Simulation summary

bare Co(0001), surface Co atom (bonded to 9 Co, and to C and Al of the adsorbate; 0.1 Å above the adsorbate-free surface's top heavy atom) beside intact adsorbed AlMe2Cl, coverage 1.19 per nm²; PBEsol ΔSCF on r2SCAN+rVV10 geometries (remark: its lab check passed, but had no case like this; partly dissociated, with a bond stretched by over 18%; its calibration, in a metal, may not carry over; at best metastable, as a reacted form is lower; about the mean of a spin-split line); Co 2p3/2 binding energy (referenced to the Fermi level, calibrated to one measured line) 778.32 eV